{"compound": "Al(N(CH3)2)2(Me-amd) adsorbed on Al/Co-terminated CoAl(110)", "system": "Me-amd: N,N'-dimethylacetamidinate", "method": "detailed balance with unit sticking on rev-vdW-DF2", "remark": "this method missed its lab check on binding energies", "log10(k_des/s⁻¹) at 200 °C": -0.8}
{"compound": "Si diffusion along the coincidence interface of Mo(110) with Ti-terminated TiN(111)", "system": "matched at 14:13 surface cells, rotated by 0.8°, TiN strained by 0.2% and -2.7%", "method": "DFT (PBEsol)", "remark": "the same calculation in r2SCAN missed its lab check; an idealized interface; may depend on the cell's width", "migration activation energy Em of interstitial(cy) Si parallel to [-111] [eV]": 2.10, "migration activation energy Em of interstitial(cy) Si parallel to [1-12] [eV]": 2.10}